At the DFT-r2SCAN level, BeCdGeS4 (I-4, No. 82) shows a ΔH$_{f}$ of -0.75 eV atom⁻¹. At the DFT-HSE06 level, Hf4AuGa (I422) shows a ΔH$_{f}$ of -0.35 eV atom⁻¹. According to SevenNet-0 (machine-learned potential), orthorhombic WNbCN (Amm2) has a ΔH$_{f}$ of -0.32 eV atom⁻¹. At the WC level, monoclinic ordered Zr$_{0.5}$Ti$_{0.5}$GeSi (C2) (remark: doubtful: it includes the strain energy of another functional's geometry) shows a ΔH$_{f}$ of -0.56 eV atom⁻¹. At the vdW-DF3-opt1 level, tetragonal AlReSi (P4/nmm) (remark: doubtful: it includes the strain energy of another functional's geometry) shows a ΔH$_{f}$ of -0.47 eV atom⁻¹. At the DFT-PBEsol level, Ga2AlB2P5 (R3m) shows a ΔH$_{f}$ of -0.21 eV atom⁻¹. According to SevenNet-0 (machine-learned potential), Ba3Sc4O9 (R-3m) has a ΔH$_{f}$ of -3.27 eV atom⁻¹. According to DFT (LDA), orthorhombic ZrMg$_{2}$O$_{4}$ (Pbam) (remark: doubtful: it includes the strain energy of another functional's geometry) has a ΔH$_{f}$ of -3.32 eV atom⁻¹. At the TM level, monoclinic VOCl (C2/m) (remark: doubtful: it includes the strain energy of another functional's geometry) shows a ΔH$_{f}$ of -1.84 eV atom⁻¹. As measured, VOCl (Pmmn) has a formation enthalpy of -138.4 kcal/mol (298 K). At the PBEsol+D3 level, monoclinic I$_{2}$BrF (C2/m) (remark: doubtful: it relaxed to a cell whose proportions differ from the given one's by over 8%) shows a ΔH$_{f}$ of -0.99 eV atom⁻¹. At the DFT-r2SCAN level, rhombohedral PtLa$_{2}$Se (R$\bar{3}$m) shows a ΔH$_{f}$ of -1.73 eV atom⁻¹. According to TM, tetragonal CdAuZr$_{2}$ (P4mm) has a ΔH$_{f}$ of -0.30 eV atom⁻¹. According to vdW-DF3-opt1, cubic Cs$_{2}$RbP (Fm$\bar{3}$m) has a ΔH$_{f}$ of -0.24 eV atom⁻¹. At the DFT-r2SCAN level, Sn2PbSiO8 (Cmm2) shows a ΔH$_{f}$ of -1.79 eV atom⁻¹. At the DFT-HSE06 level, orthorhombic Sn$_{8}$AgIn (C222) shows a ΔH$_{f}$ of 0.14 eV atom⁻¹. At the DFT-r2SCAN level, monoclinic MgPbSSe (C2/m) shows a ΔH$_{f}$ of -1.07 eV atom⁻¹. According to HSE06+D3(BJ), rhombohedral HfIn$_{2}$N$_{2}$ (R$\bar{3}$m) has a ΔH$_{f}$ of -0.63 eV atom⁻¹. At the optPBE-vdW level, monoclinic V$_{2}$CaO$_{6}$ (C2/m) shows a ΔH$_{f}$ of -2.84 eV atom⁻¹. Experiment gives it a formation enthalpy of -2329.3 kJ/mol (single crystal, 298 K). According to SevenNet-0 (machine-learned potential), orthorhombic Nb$_{3}$CN$_{2}$ (Ima2) has a ΔH$_{f}$ of -0.64 eV atom⁻¹. According to DFT-PBEsol, Rh2AgIn (P4/mmm) has a ΔH$_{f}$ of -0.03 eV atom⁻¹. At the DFT (LDA) level, triclinic As$_{4}$O$_{2}$SeS$_{3}$ (P1) (remark: doubtful: it includes the strain energy of another functional's geometry) shows a ΔH$_{f}$ of -0.52 eV atom⁻¹. According to OFR2, trigonal LaAg$_{2}$As$_{2}$ (P$\bar{3}$m1) has a ΔH$_{f}$ of -0.64 eV atom⁻¹. At the DFT (LDA) level, Ba3Bi2O8 (R-3m) (remark: doubtful: it includes the strain energy of another functional's geometry) shows a ΔH$_{f}$ of -2.01 eV atom⁻¹. At the N12 level, trigonal Al$_{8}$Zr$_{3}$Y (P3m1) shows a ΔH$_{f}$ of -0.55 eV atom⁻¹.